BaTa2O6 (P-31m), +0.8% biaxial strain in the (0001) plane by HSE06 → computed lowest direct band-gap energy E$_{dir}$ 5.867 eV; vs experimental value: unstrained BaTa2O6 (tetragonal, P4/mbm): band gap 3.8 eV